With HSE06, we obtain for a manganese–lithium defect pair (Mn(Ga)–Li(Ga)) in alpha-GaN (charge -2, spin 2, about Cs symmetry, nucleus: Mn with 4 N at 1.85 to 2.04 Å, part of the defect and with the most spin) (remark: not checked against measurements) a ⁵⁵Mn NQCC (eQV_zz/h) of -19.3 MHz and an electric field gradient asymmetry parameter of 0.08.